DFT results

chalcopyrite BeGeP2
functional: r2SCAN
in-plane (ab) electron effective mass: 0.34 m0
electron effective mass along the c axis: 0.65 m0